Calculated properties

At the optB88-vdW//rev-vdW-DF2 level, the reaction Ni(tmeda)Cl2* + Al(CH3)2* → Ni(tmeda)Cl* + Al(CH3)2Cl* on Ni(111) (tmeda: tetramethylethylenediamine) (remark: the same calculation in rev-vdW-DF2 missed its lab check; the path may rise further; only an estimate, as no saddle converged; the top lies below the separated reactants or products) shows an activation energy Ea (reference: reactants adsorbed separately) of -0.18 eV.
According to RPBE//rev-vdW-DF2, Si2H6* dissociation into SiH3SiH2* and H* on the Si-terminated (112) surface of tetragonal MoSi2 with 4.8 preadsorbed Cl atoms per nm² (1.24 nm² cell) (remark: not checked against measurements; the surface itself rearranges; the layer rearranges into a higher form than its reference, and a lower one may exist) has a reaction energy E_rxn, non-interacting separate adsorbates of 0.05 eV.
At the GGA-PBEsol level, a single V adatom on a MoTe2 monolayer (remark: the same calculation in r2SCAN+rVV10 missed its lab check on metal adatoms; a closer site of lower spin may have been missed) shows an adsorption energy referenced to the isolated gas-phase atom (negative if bound) of -2.294 eV.
At the transition-state theory on RPBE//r2SCAN+rVV10 level, the etch step (*O)3Si(OH) + HF(g) + NH3(g) → (*O)3SiF + H2O(g) + NH3(g) (HF replacing OH, with NH3 as the proton's relay) on amorphous SiO2 bearing 2.1 trimethylsiloxy groups and 2.1 OH groups per nm² (at the Si that starts bonded to O at 1.60, O at 1.61, O at 1.62 and O at 1.65 Å, whose 1.62 Å bond breaks, 1.45 nm² cell) (remark: r2SCAN+rVV10 missed its lab check on barriers; a proton is already shared or passed in the adsorbed state; one patch of a glass that a learned potential made; one site of one small amorphous model) shows a base-10 logarithm of the first-order rate constant in s⁻¹ for reaction of the adsorbed reactant at 25 °C of -5.2 and a base-10 logarithm of the first-order rate constant in s⁻¹ for reaction of the adsorbed reactant at 250 °C of 2.5.
At the r²SCAN level, Zn substituting for Al at the coincidence interface of Al-terminated θ-CuAl2(001) with TiN(001) (most stable site, one solute atom per 0.72 nm², matched at 1:4 surface cells, rotated by 0°, TiN strained by 0.3% and 0.3%) (remark: an idealized interface, with no sites tried inside the TiN) shows a distance from the Zn solute to the nearest N atom of 2.10 Å, a distance from the Zn solute to the nearest Cu atom of 2.44 Å, a distance from the Zn solute to the nearest Al atom of 2.64 Å, a Zn solute charge from Bader analysis of -0.04 e and a volume of the Voronoi polyhedron around the Zn solute of 15.8 Å^3.
At the r2SCAN on r2SCAN+rVV10 geometries level, the adsorbed product of the step Ge-H* + Ti(NMe2)4 → Ge-Ti(NMe2)3* + HNMe2 on (2×1)-reconstructed Ge(100) surface with each dimer atom capped by one H (coverage 0.78 per nm²) (remark: the product may have lower forms) shows a vacuum level (VL) shift due to the adsorbate, referenced to the adsorbate-free surface of -0.95 eV.
At the ωB97M-V/SMD//B3LYP-D4 level, the aqueous cleavage of the B-O bond of BF2-OSi(OH)3 (a cluster model of borosilicate glass) by OH⁻ with N(CH3)4⁺ (3 further explicit waters, etchant at 1 mol/L, its parts already together, associative path) (remark: this method missed its lab check) shows an E_elec(RC) rel. to isolated reactants of -103.9 kJ mol⁻¹, an electronic energy of adduct IM1 with respect to the separated reactants of -205.5 kJ mol⁻¹, a TS2 electronic energy (3 × H transfer, vs. free reactants) of -90.8 kJ mol⁻¹, an INT2 (adduct) electronic energy relative to infinitely separated reactants of -96.1 kJ mol⁻¹, a ΔEel of the B–O bond-breaking transition state TS3 vs. separated reactants of -96.7 kJ mol⁻¹ and an electronic energy of the exit-channel complex relative to the separated-reactant asymptote of -196.3 kJ mol⁻¹.
At the ωB97M-V/SMD//B3LYP-D4 level, the oxidation of the Si-Si bond in the silicon cluster model Si(OH)3-SiH(SiH3)2 by H2O2 in aqueous solution (3 further explicit waters, etchant at 1 mol/L, an alternative to the lowest path found, multistep oxidation) (remark: this method missed its lab check) shows a Gibbs free energy barrier at 25 °C (largest rise from the reactants or any preceding minimum) of 108.5 kJ mol⁻¹.
According to r2SCAN-D4/SMD//B3LYP-D4, the aqueous cleavage of the Mo-N bond of MoO2(OH)-NHMoO2OH (a cluster model of the oxidised surface of a nitride of Mo) by H2O2 (keeping its O-O bond) (3 further explicit waters, etchant at 1 mol/L, a path on which the metal first binds the new group) (remark: this method missed its lab check; the change with temperature is unreliable; the metal has fewer neighbors than in many solids, so may react far more easily than its film; the metal may hold too few waters; ωB97M-V's barriers on metals are below measured ones; forms with a further bridge, which can be much lower, were left out) has a log10 of the reaction rate per bond in 1/s from the Eyring equation at 80 °C with 1 M etchant of 11.9.
According to transition-state theory on r2SCAN+rVV10, one NH3 molecule in amorphous GeSe2 (at one cell's bottleneck, centred 2.26 Å from the nearest atom of the undisturbed glass, closest contact H to Se 2.66 Å) (remark: not checked against measurements; a learned potential made the glass; one of the path's saddles is unconfirmed, so the barrier may be too low; a lower path may be missing; uncertain by an order of magnitude or more; a real film may be far more permeable) has a cell-specific log10 permeability (mol/(m s Pa), dilute gas, T = 200 °C) of -18.6 and a cell-specific log10 permeability (mol/(m s Pa), dilute gas, T = 400 °C) of -17.4.
At the DFT-LDA level, Al-doped rutile TiO2 with 2 Al replacing Ti and 1 O vacancy per 8 formula units (lowest arrangement found, (101) film clamped to the lattice of RuO2, space group P1, the ideal rutile cell's axes) (remark: not checked against measurements; the film keeps a shear from its dopants' order; undoped rutile TiO2 comes out much too soft; includes local shifts around the defects) shows a point-charge polarization with formal ionic charges of 10.8 μC/cm².
At the ωB97M-V/C-PCM//B3LYP-D4 level, the aqueous cleavage of the Si-O bond of Si(OH)F2-OH by F⁻ with NH4⁺ (3 further explicit waters, etchant at 1 mol/L, its parts already together, an alternative to the lowest path found, associative path) (remark: this method missed its lab check) shows a Gibbs free energy barrier at 25 °C (largest rise from the reactants or any preceding minimum) of 62.5 kJ mol⁻¹.